crystal; symmetry; system; theory; remark; result
Y8Ir6CuAu; I4/mmm; -; PBEsol; -; volume 19.9 Å³/atom
Sr3As2 (strontium arsenide); P-3m1; -; PBEsol; -; volume 31.7 Å³/atom
MgCd3Zn2S6; P31m; (10-10)-oriented surface, t_film = 12.0 Å; EV93; -; electron affinity 3.25 eV
YNi2Al2; I4/mmm; (100)-oriented surface, t_film = 7.9 Å; r2SCAN+rVV10; doubtful; density of states within about 0.2 eV of the Fermi level 0.628 states/eV per atom
MgGa6Al; P4/mmm; point defect V_Mg^0, periodic cell with 32 atoms; LDA; -; density of states within about 0.4 eV of the Fermi level 0.381 states/eV per atom
FePSe; P2_1/c; (001)-oriented surface, t_film = 10.6 Å; r2SCAN+rVV10; -; computed band gap 0.19 eV
alpha-hafnium diantimonide; -; (010)-oriented surface, t_film = 18.7 Å; rev-vdW-DF2; doubtful: it includes the strain energy of another functional's geometry; surface energy 0.93 J/m2
K8CaSe9; Cm; large pair separation; PBEsol; -; computed gap between filled and empty levels 0.099 eV
SnZnGe2O6; R3; point defect V_Sn^0, periodic cell with 40 atoms; LDA; -; density of states within about 0.4 eV of the Fermi level 0.030 states/eV per atom
VIr2; I4_1/amd; -; vdW-DF2; -; magnetic moment 0.00 μB/atom
alpha-copper(II) orthovanadate; P-1; point defect P_V, 1 out of 4; LDA+U; -; "net spin moment of the cell 6 μB; largest spin moment on one atom 0.693 μB"
WSi4C5; R3m; point defect P_C (site 1 of 5), 6.67% P-doped; PBEsol; -; density of states within about 0.4 eV of the Fermi level 0.233 states/eV per atom
Hf10NiPd; C2/m; -; r²SCAN; -; volume 20.4 Å³/atom
Ga5PAs3Sb; Cm; -; r²SCAN; -; computed band gap 0.79 eV
TiNbCSn; P-6m2; point defect Pb_Sn (next to 6 Nb and 6 Sn), 1 out of 8; r²SCAN; -; density of states within about 0.4 eV of the Fermi level 0.521 states/eV per atom
Ta3W2Mo2; P-1; (010)-oriented surface, t_film = 11.9 Å; TM; -; work function 4.21 eV
cotunnite-type MnF2; Pnma; (010) surface, 10.5 Å film; PBEsol; not the ground state; magnetic moment 1.67 μB/atom
VSn2; P6_222; -; r2SCAN+rVV10; -; "density of states within about 0.4 eV of the Fermi level 0.398 states/eV per atom; spin polarisation near the Fermi level -19.02 %; largest spin moment on one atom 1.236 μB"
La2Ni2GeSi; P-6m2; Pt substituting for Ni (next to 3 Ge), 1 in 8; PBEsol; -; substitution energy -0.96 eV
Cu4AlGa3Te8; C2; -; r²SCAN; -; electron effective mass 0.09 m_e
TiNbO4; I4_1md; -; PBEsol+DMFT; -; "largest lasting moment of a d shell in the paramagnet 0.289 μB; largest instantaneous moment of a d shell 1.432 μB; mass enhancement of the quasiparticles 1.326"
CaPdZn2Ge; C2; Al substituting for Zn (5-fold site), 1 in 10; SOGGA; -; density of states within about 0.4 eV of the Fermi level 0.466 states/eV per atom
La2Se2HF; P-6m2; point defect V_La^0 (next to 3 F), periodic cell with 24 atoms; r²SCAN; -; "mean outward shift of the defect site's first shell of neighbours 0.198 Å; largest shift of a host atom 0.198 Å"
La5Ga2; C2/c; -; PET-OMAD-S (machine-learned potential); without LO-TO splitting; highest zone-center phonon 142 cm-1